Q: What does r2SCAN+rVV10 give for a surface Ga atom (bonded to 4 O, and to C of the adsorbate; 0.9 Å below the adsorbate-free surface's top heavy atom) beside intact adsorbed MgCp2 on bare a-InGaZnO4 surface (θ = 0.86 nm⁻²) (remark: one small patch, and a learned potential made the glass; partly dissociated, with a bond stretched by over 18%; at best metastable, as a reacted form is lower)?
A: The length of the shortest gallium–oxygen bond is 1.88 Å, the longest Ga–O bond is 2.02 Å and the Ga–C bond length to the adsorbate is 2.28 Å.